Calculated properties

MoHF3 → MoHF2 + F (gas phase) was studied in ωB97M-V//ωB97X-D3(BJ) (remark: not checked against measurements), where its bond dissociation energy at 0 K equals 5.18 eV.